At the DFT-PBEsol level, Ca2Cs2PAs (P4mm, No. 99) (on the lattice of Cs2Sr2PAs) shows an elastic constant C33 of 21.13 GPa, an elastic constant C44 of 4.94 GPa, a Poisson's ratio (Hill average) of 0.220, a longitudinal speed of sound in a polycrystal of 2.814 km/s, a transverse speed of sound in a polycrystal of 1.686 km/s and an elastic Debye temperature of 164.2 K.
According to DFT-PBEsol, Hf3TiFe4 (P4/mmm) has an elastic constant C33 of 363.0 GPa, an elastic constant C44 of 65.68 GPa, a Poisson's ratio (Hill average) of 0.305, a longitudinal speed of sound in a polycrystal of 5.114 km/s, a transverse speed of sound in a polycrystal of 2.711 km/s and an elastic Debye temperature of 372.0 K.
At the hybrid DFT (HSE06) level, SrRuCuZn (R3m) shows an elastic constant C33 of 97.53 GPa, an elastic constant C44 of 11.63 GPa and a Poisson's ratio (Hill average) of 0.323.
At the DFT (r2SCAN) level, CdInCsCl6 (P312, No. 149) shows an elastic constant C33 of 18.81 GPa, an elastic constant C44 of 6.50 GPa, a Poisson's ratio (Hill average) of 0.338, a longitudinal speed of sound in a polycrystal of 2.869 km/s, a transverse speed of sound in a polycrystal of 1.418 km/s and an elastic Debye temperature of 146.3 K.
At the DFT-PBEsol level, AlAgSiO4 (I-4, No. 82) shows an elastic constant C33 of 117.2 GPa, an elastic constant C44 of 37.27 GPa, a Poisson's ratio (Hill average) of 0.335, a longitudinal speed of sound in a polycrystal of 5.677 km/s, a transverse speed of sound in a polycrystal of 2.826 km/s and an elastic Debye temperature of 397.2 K.
At the rVV10 level, SrH2S2 (P-3m1, No. 164) shows an elastic constant C33 of 20.94 GPa, an elastic constant C44 of 7.63 GPa and a Poisson's ratio (Hill average) of 0.316.
According to vdW-DF2, CuKH3 (I4/mmm, No. 139) (on the lattice of KAuH3) has an elastic constant C33 of 27.40 GPa, an elastic constant C44 of 6.90 GPa, a Poisson's ratio (Hill average) of 0.164, a longitudinal speed of sound in a polycrystal of 2.991 km/s, a transverse speed of sound in a polycrystal of 1.896 km/s and an elastic Debye temperature of 245.6 K.
According to DFT-PBEsol, Ni3FeY4 (I4/mmm, No. 139) has an elastic constant C33 of 157.8 GPa, an elastic constant C44 of 36.00 GPa, a Poisson's ratio (Hill average) of 0.319, a longitudinal speed of sound in a polycrystal of 4.708 km/s, a transverse speed of sound in a polycrystal of 2.426 km/s and an elastic Debye temperature of 307.1 K.